r2SCAN run on K2Te2 (P63/mmc) finished: volumetric mass density = 3.29 g/cm^3, ΔE vs. competing phases = -15 meV per atom, cohesive energy = 2.58 eV per atom